compound, space group, system, theory, result
Ca3(BO3)P, P63/mmc, -, r2SCAN, highest infrared-active longitudinal optical mode frequency 1353 1/cm
AgGaSeS, Cc, electrons, r2SCAN+SOC, maximum power factor divided by relaxation time at 300 K 1.5 ×10¹⁰ W/(m K² s); maximum power factor divided by relaxation time at 600 K 4.1 ×10¹⁰ W/(m K² s); maximum power factor divided by relaxation time at 900 K 7.2 ×10¹⁰ W/(m K² s)
IrSe2F, R3m, -, r2SCAN+rVV10, maximum phonon wavenumber 605 1/cm; highest LO phonon frequency at Γ 605 1/cm; arithmetic mean of the phonon frequencies 202 1/cm; Debye characteristic temperature from the first moment of the phonon spectrum 387 K; largest phonon DOS gap 242 1/cm; vibrational energy at 0 K 37.5 meV per atom
ordered Mg0.2Cd0.8Te, R3m, -, r2SCAN+rVV10, specific isochoric heat capacity cv at T = 298 K 0.217 J g⁻¹ K⁻¹